amorphous SiO₂ with 4.1 OH/nm², RuO4 adsorbed on a full inhibitor layer of methanesulfonic acid (bound by MeSO3H + OH* → CH3SO3* + H2O; 3.4 per nm²), less one molecule per cell,, 1.45 nm² cell; rev-vdW-DF2//r²SCAN+rVV10 (remark: not checked against measurements; one patch of a glass that a learned potential made; the slab has a lower form); molecular adsorption energy (negative if bound): -0.48 eV
bare W(110), HfI4 adsorbed on a full inhibitor layer of butanethiol (bound by BuSH → C4H9* + S* + ½ H2; 2.7 per nm²), 1.48 nm² cell; r²SCAN+rVV10 (remark: not checked against measurements); molecular adsorption energy (negative if bound): -0.72 eV
amorphous Al₂O₃ with 7.2 OH/nm², bis(cyclopentadienyl)dihydridomolybdenum adsorbed on a full inhibitor layer of acetylacetone (enol) (bound by Hacac + OH* → C5H7O2* + H2O; 3.6 per nm²), less one molecule per cell,, 1.11 nm² cell; rev-vdW-DF2//r²SCAN+rVV10 (remark: not checked against measurements; one patch of a glass that a learned potential made; the slab has a lower form); molecular adsorption energy (negative if bound): -0.59 eV
clean Ru(0001) surface, tetrakis(dimethylamido)hafnium adsorbed, 1.01 nm² cell; r²SCAN+rVV10 (remark: crowded by its periodic images); molecular adsorption energy (negative if bound): -4.00 eV
NH₂/NH-terminated amorphous Si₃N₄ (4.3 NH₂/nm², 4.3 NH/nm²), bis(cyclopentadienyl)dimethylhafnium adsorbed on a full inhibitor layer of acetylacetone (enol) (bound by Hacac + NH2* → C5H7O2* + NH3; 3.4 per nm²), 1.16 nm² cell; rev-vdW-DF2//r²SCAN+rVV10 (remark: not checked against measurements; one patch of a glass that a learned potential made; the slab has a lower form); molecular adsorption energy (negative if bound): -0.67 eV
clean Mo(110) surface, phenol adsorbed, 1.12 nm² cell; rev-vdW-DF2//r²SCAN+rVV10 (remark: this method missed its lab check on desorption); molecular adsorption energy (negative if bound): -2.68 eV
bare Cu(111), (cyclopentadienyl)tris(dimethylamido)hafnium adsorbed on a full inhibitor layer of pivalic acid (bound by tBuCOOH → C5H9O2* + ½ H2; 3.4 per nm²), 1.48 nm² cell; rev-vdW-DF2//r²SCAN+rVV10 (remark: not checked against measurements); molecular adsorption energy (negative if bound): -0.57 eV
amorphous HfO₂ with 6.7 OH/nm², HfI4 adsorbed on a full inhibitor layer of acetylacetone (enol) (bound by Hacac + OH* → C5H7O2* + H2O; 3.3 per nm²), less one molecule per cell,, 1.19 nm² cell; HSE06-D3(BJ)//r²SCAN+rVV10 (remark: not checked against measurements; includes a rearrangement of the surface; one patch of a glass that a learned potential made); molecular adsorption energy (negative if bound): -2.11 eV
bare TiN(100) surface, 3-hexyne adsorbed, 1.16 nm² cell; RPBE//r²SCAN+rVV10 (remark: not checked against measurements); molecular adsorption energy (negative if bound): 0.33 eV